According to r²SCAN and r²SCAN+rVV10, tetragonal AgMg<sub>2</sub>AlTe<sub>4</sub> (I-42m) (remark: signs depend on the cell's orientation) has a lattice contribution to the linear electro-optic coefficient r<sub>63</sub> of 0.26 pm/V and a lattice contribution to the linear electro-optic coefficient r<sub>41</sub> of 0.14 pm/V.